When Ca<sub>13</sub>Ni<sub>2</sub>Zn<sub>2</sub> in Immm is calculated with r²SCAN, the density is 2.29 g/cm3, the energy of cohesion is 2.35 eV atom⁻¹ and the electronic density of states at the Fermi level N(E<sub>F</sub>) is 0.78 per eV per atom.

We ran GGA-PBE on HfGeO4 in I41/a and found that its density is 8.19 g/cm3, its energy relative to competing phases is -8 meV/atom and its energy of cohesion is 6.31 eV atom⁻¹.

We ran r²SCAN on Lu<sub>2</sub>S<sub>4</sub>Sn in Fd-3m and found that its density is 5.40 g/cm3, its energy relative to competing phases is 76 meV/atom and its energy of cohesion is 5.12 eV atom⁻¹.

When PdAuF5 in Cm is calculated with r²SCAN, the density is 5.92 g/cm3, the energy of cohesion is 2.95 eV atom⁻¹ and the electronic density of states at the Fermi level N(E<sub>F</sub>) is 0.05 per eV per atom.